Computed values

formula & symmetry & theory & hyperbolic window width [eV] & mean imaginary part of the interband dielectric function from 800 to 2500 nm \\
\hline
YMg5Sn6 & C2/m & r2SCAN & 0.00 & 42 \\
Sc$_{3}$ZrO$_{6}$ & P2$_{1}$/m & r2SCAN & 0.75 & 2.3 \\
BaMgPt$_{2}$Ga$_{2}$ & P$\bar{3}$m1 & r2SCAN & 0.89 & 20 \\
CuPdSe$_{3}$ & P2$_{1}$/m & r2SCAN & 0.00 & 41 \\
CaNiSiN & P4/nmm & r2SCAN & 0.00 & 8.2 \\
V$_{5}$W$_{4}$Fe & P4/mmm & r2SCAN & 0.00 & 47 \\
Ag4AuO4 & I4/m & r2SCAN & 0.09 & 2.9 \\
BaPd2Bi2 & P21/m & r2SCAN+rVV10 & 0.00 & 31 \\
Ti2PdCu & I4/mmm & r2SCAN & 0.00 & 35 \\
VNi9Al2 & P4/mmm & r2SCAN & 0.00 & 60 \\
MgAl5 & P1 & r2SCAN & 0.00 & 95 \\
IrPt$_{4}$Zn$_{5}$ & P4/mmm & r2SCAN & 0.00 & 26 \\
ZrGa$_{3}$Al$_{2}$ & Cmmm & r2SCAN & 0.00 & 58 \\
Y$_{6}$BiSb$_{3}$Te$_{2}$ & C2/m & r2SCAN+rVV10 & 0.00 & 2.1 \\
Mg$_{6}$AgAu$_{5}$ & Cmmm & r2SCAN & 0.00 & 27 \\
L10 FeNi & P4/mmm & r2SCAN & 0.00 & 10 \\
Ga$_{4}$Bi & Imma & r2SCAN & 0.00 & 102 \\
Ca$_{2}$YMg$_{5}$ & I4/mmm & r2SCAN & 0.00 & 32 \\
Hf2ZnIn & P4/mmm & r2SCAN & 0.00 & 31 \\
Sc$_{5}$Ni$_{4}$Rh & P4/mmm & r2SCAN & 0.00 & 21 \\
Li$_{6}$CdTl$_{5}$ & Immm & r2SCAN & 0.00 & 41 \\
LaY$_{2}$Pd$_{2}$ & P4/mbm & r2SCAN & 0.00 & 38 \\
Mg$_{6}$PtZn$_{5}$ & P2/m & r2SCAN & 0.00 & 73 \\
YGa$_{2}$Ge & P4/mmm & r2SCAN & 0.00 & 49 \\